Relaxed structures from a DFT study of Zr(cyclo[CCHCHCHCH])(CH3)2Cp adsorbed on Al-terminated D023-ZrAl3(110)

They can include metastable forms and reference structures, such as a clean host or a free molecule. Learned potentials proposed many of the starting structures, and made any amorphous part.

A slab (Al110C12H15Zr31), relaxed in rev-vdW-DF2 with the first 80 atoms held:
168
Lattice="16.5987 0 0 -7.5872 14.7631 0 0 0 27.5" pbc="T T F"
Al 8.299 0 6
Al 15.389 0.738 6
Al 5.881 1.476 6
Al 12.971 2.215 6
Al 3.462 2.953 6
Al 10.552 3.691 6
Al 1.044 4.429 6
Al 8.134 5.167 6
Al -1.375 5.905 6
Al 5.715 6.643 6
Al -3.794 7.382 6
Al 3.296 8.12 6
Al 10.386 8.858 6
Al 0.878 9.596 6
Al 7.968 10.334 6
Al -1.541 11.072 6
Al 5.549 11.81 6
Al -3.959 12.549 6
Al 3.131 13.287 6
Al -6.378 14.025 6
Al 3.546 0.37 7.417
Zr 10.692 1.2 7.417
Zr 1.07 1.753 7.417
Al 8.216 2.583 7.417
Al -1.292 3.323 7.417
Zr 5.854 4.153 7.417
Zr 12.831 4.705 7.417
Al 3.379 5.535 7.417
Al 10.47 6.275 7.417
Zr 1.017 7.105 7.417
Zr 7.994 7.658 7.417
Al -1.458 8.488 7.417
Al 5.633 9.228 7.417
Zr -3.82 10.058 7.417
Zr 3.157 10.611 7.417
Al 10.303 11.441 7.417
Al 0.796 12.181 7.417
Zr 7.942 13.011 7.417
Zr -1.68 13.563 7.417
Al 5.466 14.393 7.417
Al 8.299 0 8.834
Al 15.389 0.738 8.834
Al 5.881 1.476 8.834
Al 12.971 2.215 8.834
Al 3.462 2.953 8.834
Al 10.552 3.691 8.834
Al 1.044 4.429 8.834
Al 8.134 5.167 8.834
Al -1.375 5.905 8.834
Al 5.715 6.643 8.834
Al -3.794 7.382 8.834
Al 3.296 8.12 8.834
Al 10.386 8.858 8.834
Al 0.878 9.596 8.834
Al 7.968 10.334 8.834
Al -1.541 11.072 8.834
Al 5.549 11.81 8.834
Al -3.959 12.549 8.834
Al 3.131 13.287 8.834
Al -6.378 14.025 8.834
Zr 3.488 0.276 10.25
Al 10.634 1.106 10.25
Al 1.127 1.846 10.25
Zr 8.273 2.676 10.25
Zr -1.349 3.229 10.25
Al 5.797 4.059 10.25
Al 12.889 4.799 10.25
Zr 3.436 5.629 10.25
Zr 10.413 6.182 10.25
Al 0.96 7.012 10.25
Al 8.051 7.752 10.25
Zr -1.401 8.582 10.25
Zr 5.576 9.134 10.25
Al -3.877 9.964 10.25
Al 3.214 10.704 10.25
Zr 10.36 11.534 10.25
Zr 0.738 12.087 10.25
Al 7.885 12.917 10.25
Al -1.623 13.657 10.25
Zr 5.523 14.487 10.25
Al 10.387 8.868 11.545
Al 8.292 0.001 11.582
Al 5.881 1.48 11.585
Al 3.465 2.959 11.579
Al 1.045 4.435 11.58
Al -1.368 5.907 11.58
Al -3.792 7.378 11.577
Al 7.968 10.338 11.629
Al 3.122 13.288 11.571
Al 15.371 0.738 11.7
Al 12.973 2.212 11.697
Al 10.531 3.704 11.718
Al 8.149 5.165 11.722
Al 5.709 6.665 11.728
Al 3.321 8.115 11.719
Al 0.867 9.604 11.715
Al -1.518 11.067 11.718
Al 5.546 11.807 11.654
Al -3.972 12.554 11.7
Al -6.377 14.004 11.711
Zr 10.67 1.197 13.048
Zr 1.068 1.768 13.037
Zr 12.84 4.721 13.039
Zr -3.8 10.041 13.028
Zr 3.161 10.636 13.037
Zr 5.847 4.149 13.052
Zr 1.029 7.098 13.05
Zr 8.032 7.695 13.059
Zr 7.89 12.98 13.06
Zr -1.694 13.568 13.064
Al 10.352 11.501 13.247
Al 5.662 9.259 13.328
Al 8.252 2.666 13.416
Al -1.33 3.272 13.376
Al 3.448 5.635 13.432
Al 10.43 6.183 13.41
Al -1.389 8.561 13.393
Al 0.735 12.103 13.394
Al 5.466 14.444 13.378
Al 3.444 0.226 13.469
Al 8.272 -0.001 14.229
Al 5.857 1.474 14.232
Al 3.46 2.935 14.226
Al 1.055 4.426 14.229
Al -1.36 5.911 14.232
Al -3.761 7.383 14.223
Al 10.454 8.816 14.161
Al 3.088 13.292 14.213
Al 15.376 0.755 14.48
Al 12.977 2.232 14.479
Al 3.362 8.161 14.544
Al 0.89 9.604 14.544
Al 8.121 10.378 14.496
Al -1.517 11.046 14.541
Al 5.521 11.81 14.507
Al 10.542 3.699 14.551
Al 8.141 5.183 14.552
Al 5.732 6.716 14.558
Al -6.518 14.049 14.603
Al -3.94 12.475 14.662
H 5.501 10.007 16.23
Zr 7.842 12.838 16.289
H -5.495 11.166 16.396
C 5.51 11.088 16.452
C -5.341 12.234 16.531
C -6.397 13.246 16.516
H 13.172 0.415 16.567
H 9.483 9.958 16.645
C 8.464 10.37 16.609
H 4.509 11.364 16.82
H 7.774 9.564 16.909
C -4.135 12.803 17.037
C -5.712 14.439 16.99
H 1.418 0.664 17.063
H 15.71 1.237 17.105
C 6.301 14.685 17.222
H 6.195 11.197 17.308
H -3.235 12.246 17.303
C -4.377 14.174 17.299
C 15.234 0.33 17.476
H 8.458 11.065 17.496
H 3.948 0.136 17.64
C 6.034 13.553 18.016
H 5.087 13.028 18.061
C 8.198 14.196 18.43
C 7.211 13.229 18.744
H 9.195 14.244 18.853
H 7.321 12.415 19.459

A slab (Al110C12H15Zr31), relaxed in rev-vdW-DF2 with the first 80 atoms held:
168
Lattice="16.5987 0 0 -7.5872 14.7631 0 0 0 27.5" pbc="T T F"
Al 8.299 0 6
Al 15.389 0.738 6
Al 5.881 1.476 6
Al 12.971 2.215 6
Al 3.462 2.953 6
Al 10.552 3.691 6
Al 1.044 4.429 6
Al 8.134 5.167 6
Al -1.375 5.905 6
Al 5.715 6.643 6
Al -3.794 7.382 6
Al 3.296 8.12 6
Al 10.386 8.858 6
Al 0.878 9.596 6
Al 7.968 10.334 6
Al -1.541 11.072 6
Al 5.549 11.81 6
Al -3.959 12.549 6
Al 3.131 13.287 6
Al -6.378 14.025 6
Al 3.546 0.37 7.417
Zr 10.692 1.2 7.417
Zr 1.07 1.753 7.417
Al 8.216 2.583 7.417
Al -1.292 3.323 7.417
Zr 5.854 4.153 7.417
Zr 12.831 4.705 7.417
Al 3.379 5.535 7.417
Al 10.47 6.275 7.417
Zr 1.017 7.105 7.417
Zr 7.994 7.658 7.417
Al -1.458 8.488 7.417
Al 5.633 9.228 7.417
Zr -3.82 10.058 7.417
Zr 3.157 10.611 7.417
Al 10.303 11.441 7.417
Al 0.796 12.181 7.417
Zr 7.942 13.011 7.417
Zr -1.68 13.563 7.417
Al 5.466 14.393 7.417
Al 8.299 0 8.834
Al 15.389 0.738 8.834
Al 5.881 1.476 8.834
Al 12.971 2.215 8.834
Al 3.462 2.953 8.834
Al 10.552 3.691 8.834
Al 1.044 4.429 8.834
Al 8.134 5.167 8.834
Al -1.375 5.905 8.834
Al 5.715 6.643 8.834
Al -3.794 7.382 8.834
Al 3.296 8.12 8.834
Al 10.386 8.858 8.834
Al 0.878 9.596 8.834
Al 7.968 10.334 8.834
Al -1.541 11.072 8.834
Al 5.549 11.81 8.834
Al -3.959 12.549 8.834
Al 3.131 13.287 8.834
Al -6.378 14.025 8.834
Zr 3.488 0.276 10.25
Al 10.634 1.106 10.25
Al 1.127 1.846 10.25
Zr 8.273 2.676 10.25
Zr -1.349 3.229 10.25
Al 5.797 4.059 10.25
Al 12.889 4.799 10.25
Zr 3.436 5.629 10.25
Zr 10.413 6.182 10.25
Al 0.96 7.012 10.25
Al 8.051 7.752 10.25
Zr -1.401 8.582 10.25
Zr 5.576 9.134 10.25
Al -3.877 9.964 10.25
Al 3.214 10.704 10.25
Zr 10.36 11.534 10.25
Zr 0.738 12.087 10.25
Al 7.885 12.917 10.25
Al -1.623 13.657 10.25
Zr 5.523 14.487 10.25
Al 5.882 1.476 11.582
Al 3.464 2.955 11.582
Al 1.041 4.428 11.589
Al -1.373 5.903 11.586
Al -3.79 7.382 11.582
Al 10.387 8.857 11.582
Al 7.965 10.332 11.582
Al 5.55 11.813 11.589
Al 3.134 13.286 11.586
Al 0.713 14.759 11.582
Al 15.364 0.753 11.724
Al 12.982 2.207 11.69
Al 10.537 3.7 11.727
Al 8.149 5.157 11.722
Al 5.699 6.653 11.722
Al 3.313 8.11 11.724
Al 0.862 9.605 11.724
Al -1.524 11.062 11.721
Al -3.976 12.559 11.722
Al -6.368 14.019 11.717
Zr 1.075 1.762 13.045
Zr 10.69 1.188 13.053
Zr 5.849 4.142 13.053
Zr 12.842 4.712 13.052
Zr 1.009 7.09 13.057
Zr 8.001 7.668 13.053
Zr -3.825 10.047 13.052
Zr 3.167 10.624 13.057
Zr 7.938 13.003 13.05
Zr -1.672 13.573 13.051
Al -1.336 3.237 13.304
Al 5.519 14.469 13.294
Al 3.502 0.293 13.402
Al 8.265 2.662 13.41
Al 3.424 5.608 13.414
Al 10.422 6.195 13.411
Al -1.413 8.562 13.408
Al 5.588 9.152 13.411
Al 10.354 11.519 13.408
Al 0.75 12.105 13.408
Al 8.303 0.005 14.229
Al 5.881 1.476 14.232
Al 3.456 2.947 14.23
Al 1.04 4.42 14.244
Al -1.375 5.903 14.237
Al 12.803 7.375 14.229
Al 10.388 8.857 14.232
Al 7.972 10.339 14.228
Al 5.554 11.815 14.239
Al 3.132 13.288 14.237
Al -6.357 14.021 14.535
Al 15.44 0.711 14.643
Al 12.934 2.235 14.558
Al 10.54 3.698 14.57
Al 8.142 5.162 14.555
Al 5.704 6.65 14.555
Al 3.31 8.111 14.553
Al 0.865 9.603 14.554
Al -1.528 11.064 14.555
Al -3.964 12.554 14.553
C 14.249 1.385 16.186
H -1.577 3.457 16.644
H 5.335 14.385 16.644
H 7.729 12.918 16.707
H 0.911 1.814 16.773
C 13.267 0.616 16.93
C 14.364 2.636 16.926
H -6.431 13.685 17.565
C 7.993 13.175 17.733
C 0.615 1.877 17.834
C 12.831 1.352 18.046
C 13.508 2.607 18.041
H 0.453 2.949 18.06
C 9.278 13.574 18.183
Zr 15.307 0.798 18.435
H 1.47 1.529 18.437
H 12.096 1.029 18.782
H 13.372 3.403 18.769
H 6.066 12.896 18.845
C 7.119 13.168 18.857
C 9.197 13.82 19.576
C 7.867 13.561 19.995
H -6.592 14.174 20.209
H 15.126 2.841 20.385
C 15.074 1.744 20.492
H 14.125 1.509 21.004
H 7.486 13.666 21.007
H -0.704 1.429 21.156

A slab (Al110C12H15Zr31), relaxed in rev-vdW-DF2 with the first 80 atoms held:
168
Lattice="16.5987 0 0 -7.5872 14.7631 0 0 0 27.5" pbc="T T F"
Al 8.299 0 6
Al 15.389 0.738 6
Al 5.881 1.476 6
Al 12.971 2.215 6
Al 3.462 2.953 6
Al 10.552 3.691 6
Al 1.044 4.429 6
Al 8.134 5.167 6
Al -1.375 5.905 6
Al 5.715 6.643 6
Al -3.794 7.382 6
Al 3.296 8.12 6
Al 10.386 8.858 6
Al 0.878 9.596 6
Al 7.968 10.334 6
Al -1.541 11.072 6
Al 5.549 11.81 6
Al -3.959 12.549 6
Al 3.131 13.287 6
Al -6.378 14.025 6
Al 3.546 0.37 7.417
Zr 10.692 1.2 7.417
Zr 1.07 1.753 7.417
Al 8.216 2.583 7.417
Al -1.292 3.323 7.417
Zr 5.854 4.153 7.417
Zr 12.831 4.705 7.417
Al 3.379 5.535 7.417
Al 10.47 6.275 7.417
Zr 1.017 7.105 7.417
Zr 7.994 7.658 7.417
Al -1.458 8.488 7.417
Al 5.633 9.228 7.417
Zr -3.82 10.058 7.417
Zr 3.157 10.611 7.417
Al 10.303 11.441 7.417
Al 0.796 12.181 7.417
Zr 7.942 13.011 7.417
Zr -1.68 13.563 7.417
Al 5.466 14.393 7.417
Al 8.299 0 8.834
Al 15.389 0.738 8.834
Al 5.881 1.476 8.834
Al 12.971 2.215 8.834
Al 3.462 2.953 8.834
Al 10.552 3.691 8.834
Al 1.044 4.429 8.834
Al 8.134 5.167 8.834
Al -1.375 5.905 8.834
Al 5.715 6.643 8.834
Al -3.794 7.382 8.834
Al 3.296 8.12 8.834
Al 10.386 8.858 8.834
Al 0.878 9.596 8.834
Al 7.968 10.334 8.834
Al -1.541 11.072 8.834
Al 5.549 11.81 8.834
Al -3.959 12.549 8.834
Al 3.131 13.287 8.834
Al -6.378 14.025 8.834
Zr 3.488 0.276 10.25
Al 10.634 1.106 10.25
Al 1.127 1.846 10.25
Zr 8.273 2.676 10.25
Zr -1.349 3.229 10.25
Al 5.797 4.059 10.25
Al 12.889 4.799 10.25
Zr 3.436 5.629 10.25
Zr 10.413 6.182 10.25
Al 0.96 7.012 10.25
Al 8.051 7.752 10.25
Zr -1.401 8.582 10.25
Zr 5.576 9.134 10.25
Al -3.877 9.964 10.25
Al 3.214 10.704 10.25
Zr 10.36 11.534 10.25
Zr 0.738 12.087 10.25
Al 7.885 12.917 10.25
Al -1.623 13.657 10.25
Zr 5.523 14.487 10.25
Al 5.875 1.474 11.58
Al 3.46 2.958 11.583
Al 1.042 4.43 11.59
Al -1.375 5.903 11.587
Al -3.794 7.384 11.584
Al 10.388 8.861 11.583
Al 7.966 10.337 11.581
Al 5.549 11.815 11.589
Al 3.137 13.287 11.576
Al 0.718 14.761 11.573
Al 15.378 0.746 11.695
Al 12.983 2.199 11.7
Al 10.533 3.699 11.731
Al 8.137 5.166 11.706
Al 5.694 6.656 11.721
Al 3.309 8.11 11.723
Al 0.859 9.604 11.724
Al -1.527 11.061 11.721
Al -3.976 12.558 11.723
Al -6.363 14.018 11.728
Zr 12.839 4.703 13.024
Zr 7.997 7.682 13.046
Zr -1.673 13.574 13.05
Zr 10.695 1.204 13.072
Zr 1.077 1.766 13.052
Zr 5.845 4.14 13.052
Zr 1.005 7.088 13.059
Zr -3.828 10.047 13.056
Zr 3.163 10.624 13.052
Zr 7.934 13.008 13.057
Al -1.33 3.265 13.288
Al 5.514 14.464 13.286
Al 3.501 0.292 13.411
Al 3.42 5.607 13.401
Al 10.42 6.178 13.382
Al -1.417 8.558 13.408
Al 5.583 9.156 13.405
Al 10.348 11.52 13.412
Al 0.744 12.098 13.416
Al 8.322 2.729 13.548
Al 8.298 0.011 14.203
Al 5.896 1.482 14.223
Al 3.461 2.948 14.232
Al 1.043 4.425 14.248
Al -1.394 5.897 14.239
Al 12.798 7.359 14.23
Al 10.388 8.858 14.231
Al 7.964 10.344 14.23
Al 5.543 11.812 14.24
Al 3.123 13.291 14.209
Al 8.093 5.224 14.518
Al 15.434 0.758 14.559
Al 12.941 2.173 14.554
Al 5.688 6.657 14.552
Al 3.305 8.113 14.552
Al 0.864 9.599 14.554
Al -1.532 11.061 14.555
Al -3.97 12.555 14.555
Al -6.367 14.021 14.571
Al 10.637 3.779 14.816
C 14.112 1.641 16.166
H 9.492 0.952 16.677
H -1.92 3.746 16.734
H 6.22 14.224 16.68
C 11.016 4.115 16.781
H 12.12 4.09 16.94
H 3.781 13.799 16.934
C 14.085 0.459 17.017
C 14.561 2.706 17.044
H 10.76 5.135 17.121
H 10.471 3.459 17.487
C 10.07 0.744 17.576
C 3.483 14.509 17.705
Zr 12.297 1.9 17.83
C 14.514 0.809 18.325
C 14.806 2.196 18.333
C 9.996 1.444 18.809
H 9.332 2.275 19.035
C 4.011 14.583 19.024
H 14.642 0.13 19.165
H 15.147 2.767 19.193
H 13.055 4.276 19.263
H 4.774 13.932 19.442
C 12.461 3.401 19.576
C 10.937 0.873 19.704
H 11.458 3.762 19.856
H 12.931 2.989 20.483
H 11.119 1.19 20.726

A slab (Al110C12H15Zr31), relaxed in rev-vdW-DF2 with the first 80 atoms held:
168
Lattice="16.5987 0 0 -7.5872 14.7631 0 0 0 27.5" pbc="T T F"
Al 8.299 0 6
Al 15.389 0.738 6
Al 5.881 1.476 6
Al 12.971 2.215 6
Al 3.462 2.953 6
Al 10.552 3.691 6
Al 1.044 4.429 6
Al 8.134 5.167 6
Al -1.375 5.905 6
Al 5.715 6.643 6
Al -3.794 7.382 6
Al 3.296 8.12 6
Al 10.386 8.858 6
Al 0.878 9.596 6
Al 7.968 10.334 6
Al -1.541 11.072 6
Al 5.549 11.81 6
Al -3.959 12.549 6
Al 3.131 13.287 6
Al -6.378 14.025 6
Al 3.546 0.37 7.417
Zr 10.692 1.2 7.417
Zr 1.07 1.753 7.417
Al 8.216 2.583 7.417
Al -1.292 3.323 7.417
Zr 5.854 4.153 7.417
Zr 12.831 4.705 7.417
Al 3.379 5.535 7.417
Al 10.47 6.275 7.417
Zr 1.017 7.105 7.417
Zr 7.994 7.658 7.417
Al -1.458 8.488 7.417
Al 5.633 9.228 7.417
Zr -3.82 10.058 7.417
Zr 3.157 10.611 7.417
Al 10.303 11.441 7.417
Al 0.796 12.181 7.417
Zr 7.942 13.011 7.417
Zr -1.68 13.563 7.417
Al 5.466 14.393 7.417
Al 8.299 0 8.834
Al 15.389 0.738 8.834
Al 5.881 1.476 8.834
Al 12.971 2.215 8.834
Al 3.462 2.953 8.834
Al 10.552 3.691 8.834
Al 1.044 4.429 8.834
Al 8.134 5.167 8.834
Al -1.375 5.905 8.834
Al 5.715 6.643 8.834
Al -3.794 7.382 8.834
Al 3.296 8.12 8.834
Al 10.386 8.858 8.834
Al 0.878 9.596 8.834
Al 7.968 10.334 8.834
Al -1.541 11.072 8.834
Al 5.549 11.81 8.834
Al -3.959 12.549 8.834
Al 3.131 13.287 8.834
Al -6.378 14.025 8.834
Zr 3.488 0.276 10.25
Al 10.634 1.106 10.25
Al 1.127 1.846 10.25
Zr 8.273 2.676 10.25
Zr -1.349 3.229 10.25
Al 5.797 4.059 10.25
Al 12.889 4.799 10.25
Zr 3.436 5.629 10.25
Zr 10.413 6.182 10.25
Al 0.96 7.012 10.25
Al 8.051 7.752 10.25
Zr -1.401 8.582 10.25
Zr 5.576 9.134 10.25
Al -3.877 9.964 10.25
Al 3.214 10.704 10.25
Zr 10.36 11.534 10.25
Zr 0.738 12.087 10.25
Al 7.885 12.917 10.25
Al -1.623 13.657 10.25
Zr 5.523 14.487 10.25
Al 8.301 -0.001 11.585
Al 5.88 1.477 11.583
Al 3.465 2.953 11.586
Al 1.043 4.429 11.578
Al -1.379 5.903 11.583
Al -3.789 7.382 11.581
Al 10.39 8.857 11.572
Al 7.965 10.331 11.581
Al 5.549 11.813 11.58
Al 3.131 13.292 11.584
Al 15.365 0.752 11.72
Al 12.983 2.206 11.723
Al 10.534 3.7 11.723
Al 8.15 5.155 11.723
Al 5.702 6.649 11.722
Al 3.321 8.104 11.721
Al 0.883 9.593 11.68
Al -1.527 11.061 11.715
Al -3.977 12.561 11.72
Al -6.382 14.026 11.694
Zr 1.071 1.775 13.044
Zr 1.012 7.082 13.046
Zr 3.176 10.624 13.044
Zr 7.923 12.997 13.046
Zr -1.678 13.565 13.025
Zr 10.681 1.188 13.057
Zr 5.849 4.138 13.056
Zr 12.836 4.718 13.053
Zr 8.003 7.667 13.05
Zr -3.82 10.077 13.072
Al 3.488 0.264 13.354
Al 8.258 2.651 13.415
Al -1.342 3.253 13.406
Al 3.427 5.603 13.407
Al 10.423 6.199 13.418
Al -1.393 8.61 13.4
Al 5.594 9.15 13.407
Al 0.724 12.074 13.389
Al 5.504 14.465 13.403
Al 10.395 11.58 13.498
Al 5.869 1.45 14.227
Al 3.465 2.941 14.235
Al 1.043 4.429 14.232
Al -1.381 5.918 14.23
Al -3.784 7.402 14.213
Al 10.389 8.874 14.201
Al 7.984 10.338 14.224
Al 5.549 11.807 14.233
Al 3.119 13.284 14.233
Al 0.693 14.739 14.229
Al 0.951 9.556 14.476
Al -6.434 14.075 14.489
Al 15.361 0.753 14.554
Al 12.98 2.207 14.555
Al 10.536 3.698 14.555
Al 8.146 5.156 14.555
Al 5.707 6.646 14.554
Al 3.323 8.102 14.554
Al -1.563 11.089 14.665
Al -3.896 12.603 14.79
H -3.924 14.476 16.402
C -1.181 10.907 16.61
H 10.662 10.9 16.557
C -3.755 13.437 16.728
H -4.338 8.762 16.88
H -1.762 8.795 17.084
H -0.484 12.959 17.198
H -2.745 13.535 17.19
C -1.425 9.768 17.442
C 11.119 10.583 17.494
C -0.755 11.948 17.504
H -4.535 13.296 17.505
C -4.626 9.46 17.664
Zr -3.149 11.425 18.022
C -5.596 11.237 18.744
C -1.156 10.105 18.799
C -0.732 11.455 18.833
H -6.167 12.141 18.943
C -4.242 9.409 19.032
H -3.61 8.65 19.486
H -2.329 13.665 19.642
H -1.232 9.444 19.661
C -4.83 10.512 19.696
H -0.45 12.011 19.723
C -3.053 12.856 19.834
H -4.039 13.318 20.004
H -4.718 10.762 20.747
H -2.752 12.365 20.773
